compound; space group; system; method; lowest optical phonon at the zone centre (negative if imaginary) [cm⁻¹]
Zr2Ti2Ru; R-3m; -; HSE06 hybrid DFT; 162.4
Ag4S3O3; P1; +2% biaxial strain in the (100) plane; DFT (PBEsol); 72.70